DFT results

Task: estimate the rev-vdW-DF2 result for H transfer from adsorbed CH$_3$ to the Si/Ti-terminated C54-TiSi$_2$(131) surface (unit cell with a < b < c) to give CH$_2$* and H* (remark: this method missed its lab check).
Answer: reaction barrier measured from the adsorbed reactant 0.80 eV